| formula | symmetry | case | functional | remark | magnetic moment [μB per atom] | experimental value |
|---|---|---|---|---|---|---|
| L12 Ni₃Pt | No. 221 | on the lattice of PtCu3 | GGA-PBE | - | 0.64 | unstrained Ni3Pt (Cu3Au type (L1_2), ordered, Pm-3m): saturation moment per atom 0.38 μB (annealed, ordered; extrapolated to 0 K) |
| tetragonal NbO₄Ti | No. 119 | -0.8% uniaxial strain along [110] | TPSS | - | 0.11 | - |
| tetragonal CoNiSnZn | No. 99 | +1.2% biaxial strain in the (001) plane | LDA | - | 0.12 | - |
| Gd3AlC | Pm-3m | +1% biaxial strain in the (001) plane, other dimensions held | r²SCAN | - | 4.25 | - |
| rhombohedral BiLaO₆V₂ | No. 155 | - | GGA-PBEsol | - | 0.39 | - |
| hexagonal AsMn₄P₃ | No. 187 | - | vdW-DF-cx | - | 1.06 | - |
| cubic AgF₆FeK₂ | No. 225 | - | PBE+U | not the ground state | 0.50 | - |
| tetragonal O₁₃Rb₂V₅ | No. 107 | - | PBE+U | - | 0.05 | - |
| hexagonal CrGaP | No. 189 | - | GGA-PBE | - | 0.25 | - |
| cubic PbSe₃V | No. 221 | - | LDA+U | not the ground state; doubtful | 0.35 | - |
| orthorhombic Cr₂MoPb₆ | No. 21 | - | GGA-PBEsol | not the ground state; doubtful | 0.72 | - |
| tetragonal CoFe | No. 129 | - | r²SCAN | - | 2.21 | CoFe (CsCl type (B2), Pm-3m): saturation moment per atom 2.35 μB (atomically ordered) |